Simulation summary

Compound, Symmetry, System, Theory, Remark, Result
"β-Si3N4(0001) with 6.0 × 10¹⁴ F/cm² and 6.0 × 10¹⁴ NH/cm², after taking up 2.7 × 10¹⁴ HF/cm²", -, "reaction HF(g) → HF(surface, split or whole), lateral cell area of 1.50 nm²", RPBE//r²SCAN+rVV10, "not checked against measurements; a rebuilt layer, which a real surface needn't reach", average reaction energy from zero to this coverage -0.62 eV; mean energy change of the reaction on going from 1.3 nm⁻² to this coverage -0.57 eV
low-density amorphous InGaZnO4 (5.53 g/cm³), -, "H atom (neighbours Ga at 1.68 Å (which has 4 O), In at 1.95 Å (4 O); nearest O at 2.31 and 2.46 Å) at an O vacancy holding one H (charge -1; as H on metal; the missing O was bonded to 2 In and 1 Ga; nearest metals In at 1.4 Å, In at 2.1 Å, Ga at 2.7 Å, Ga at 3.2 Å and Zn at 3.2 Å)", HSE06 on r²SCAN geometries, "such values missed their lab check, which had only other elements; a learned potential made the glass; it may ionize in a larger cell; metals trap two of the electrons, and in HSE06 such forms are almost never as stable as charge +1", ²H NMR quadrupolar coupling parameter C_Q 0.072 MHz; EFG asymmetry parameter η 0.22
amorphous In-Ga-Zn oxide (In:Ga:Zn = 4:1:1), -, "In atom (bonded to 6 O; 2.23 Å from the defect) at an O vacancy (charge +2; the missing O was bonded to 3 In and 1 Ga; nearest metals In at 2.2 Å, In at 2.3 Å, In at 2.4 Å, Ga at 2.4 Å and In at 3.1 Å)", DFT-r2SCAN, "such values missed their lab check, which had only other elements; a learned potential made the glass", nuclear quadrupole interaction constant C_Q(¹¹⁵In) -224 MHz; EFG asymmetry parameter η 0.68
cleavage of free ZnCl(NSi2H6)⁺ into ZnCl and NSi2H6 with the charge remaining on ZnCl, -, -, ωB97M-V//ωB97X-D3(BJ), not checked against measurements, reaction energy for dissociation at 0 K 3.57 eV
"Ba-doped m-ZrO2 (P21/c), 3.12 cat% Ba, with 1.56% compensating O vacancies", -, "zero stress, one Zr31BaO63 special quasirandom structure (SQS)", DFT-r2SCAN, not checked against measurements, shortest lattice parameter of the pseudocubic cell 5.153 Å; intermediate axis length of the pseudocubic unit cell 5.256 Å; length of the longest pseudocubic cell edge 5.333 Å
HfCu2P2, No. 164, r2SCAN-relaxed structure, DFT-r2SCAN, -, "ρ₀λ product along a (constant mean free path approximation) 54.0 ×10⁻¹⁶ Ω m²; ρλ along the c axis at constant λ 36.8 ×10⁻¹⁶ Ω m²; ρλ product (constant mean free path, from the direction-averaged conductivity) 46.7 ×10⁻¹⁶ Ω m²"
amorphous InGaZnO_x (In/Ga/Zn molar ratio 2/3/1), -, "H atom (of a hydroxyl; nearest O at 1.000 and 1.71 Å; its O has Ga at 1.85 Å (which has 4 O), In at 2.21 Å (6 O)) at interstitial H (charge +1; as a hydroxyl; nearest metals Ga at 2.4 Å, In at 2.6 Å, In at 2.9 Å, Zn at 3.0 Å and Ga at 3.1 Å)", HSE06 on r²SCAN geometries, "such values missed their lab check, which had only other elements; a learned potential made the glass; includes a lasting rearrangement of the glass", ²H NMR quadrupolar coupling parameter C_Q 0.193 MHz; EFG asymmetry parameter η 0.14
OH-terminated amorphous TiO2 (4.1 OH nm⁻²), -, "MoO2Cl2 adsorbed on a full inhibitor layer of bis(dimethylamino)dimethylsilane (bound by SiMe2(NMe2)2 + H* → SiC4H12N* + C2H7N; 2.0 per nm²), less one molecule per cell,, supercell area 1.46 nm², p_gas = 10 Pa", transition-state theory on HSE06-D3(BJ)//r²SCAN+rVV10, not checked against measurements; one patch of a glass that a learned potential made; with estimated vibrations, "common logarithm of the fraction of sites occupied by the intact molecule at equilibrium at 400 °C, disregarding reactions -4.3"
the reaction Ir(cyclo[CCH2CH2CHCHCH2CH2CH])(EtCp)* → Ir(EtCp)* + cyclo[CCH2CH2CHCHCH2CH2CH]* on Ir(111), -, -, RPBE//rev-vdW-DF2, no saddle was found on the path, proposed-path barrier height above the adsorbed initial state 1.27 eV
w-AlN, -, "(O_{N}–B_{Al}) defect complex, lowest-energy configuration for each charge state", DFT-HSE06, not checked against measurements, "(+1/0) level relative to the valence band maximum 4.74 eV; shift per unit pressure of the (+1/0) defect level measured from the valence band edge, ET − EV 10 meV/GPa; shift per unit pressure of the (+1/0) trap depth measured from the conduction band edge, EC − ET 34 meV/GPa"
Ga2O3 (amorphous), -, "Ga atom (bonded to 6 O; to 5 O without the defect; 3.87 Å from the defect) at an O vacancy holding two H (charge +2; as one H on metal and a hydroxyl; the missing O was bonded to 3 Ga; nearest metals Ga at 1.8 Å, Ga at 1.9 Å, Ga at 2.2 Å, Ga at 2.8 Å and Ga at 2.9 Å)", LAK on r²SCAN geometries, such values missed their lab check; a learned potential made the glass, C_Q(⁷¹Ga) 23.4 MHz
Ru, No. 194, Ca on Ru's site at the I2 stacking fault on (0001), DFT-r2SCAN, this method missed its lab check; the reference site may not be converged, "change in fault energy per 1% of sites, estimated for a dilute random solid solution -52.9 mJ/m²"
pair of neutral Mo and Lu atoms in vacuum, -, "lowest state found, classical two-body scattering using the repulsive portion of V(R), COM collision energy", scalar-relativistic MP2, "not checked against measurements; less sure, as one determinant describes the pair poorly; far from CCSD(T), as second order isn't enough", MTCS at 100 eV 4.60 Å²; MTCS at 300 eV 3.11 Å²; MTCS at 1000 eV 1.85 Å²; MTCS at 3000 eV 1.04 Å²
amorphous In-Zn mixed oxide with a molar In-to-Zn ratio of 5:1, -, "O atom (bonded to 3 In and 1 Zn; 2.57 Å from the defect) at an O vacancy holding two H (charge +2; as one H on metal and a hydroxyl; the missing O was bonded to 4 In and 1 Zn; nearest metals Zn at 2.0 Å, In at 2.3 Å, In at 2.6 Å, In at 2.7 Å and In at 2.8 Å)", LAK on r²SCAN geometries, such values missed their lab check; a learned potential made the glass, C_Q(¹⁷O) 2.30 MHz
ZrN, No. 225, "free-standing 0.23 nm thick (100) film, 1-atomic-layer slab, [011] transport direction, 300 K", PBEsol + non-self-consistent spin-orbit coupling on rescaled r²SCAN geometries, not checked against measurements; a slightly lower magnetic state may exist, ballistic conductance per unit width at E − EF = -0.2 eV 3.52 G₀/nm; ballistic conductance per unit width at E − EF = -0.1 eV 4.11 G₀/nm; ballistic conductance per unit width at E − EF = +0.1 eV 5.02 G₀/nm; ballistic conductance per unit width at E − EF = +0.2 eV 5.43 G₀/nm
"Al(CH3)3* → Al(CH3)2* + CH3* on acac-precovered, Al-terminated θ-CuAl2(001) (2.2 acac/nm²)", -, "1.83 nm² cell, acac: acetylacetonate", harmonic transition-state theory on RPBE//rev-vdW-DF2, "the surface itself rearranges; the layer rearranges into a higher form than its reference, and a lower one may exist; the layer has a lower arrangement that the search missed; the barrier may be too low, as DFT didn't follow the whole path; getting through the layer probably has a higher barrier", base-10 logarithm of the per-site reverse rate constant in s⁻¹ at 300 °C and unit coverages 4.8